Simulation summary

clean Cu(111), surface Cu atom (bonded to H and 9 Cu, and to Si of the adsorbate; 0.1 Å above the adsorbate-free surface's top heavy atom; one of 2 alike) beside intact adsorbed SiH2Cl2, coverage 1.14 per nm²; r²SCAN on r²SCAN+rVV10 geometries; Bader atomic charge q(Cu) in the electronic ground state -0.03 e; Bader charge on core-ionised Cu, counting the hole's positive charge 0.49 e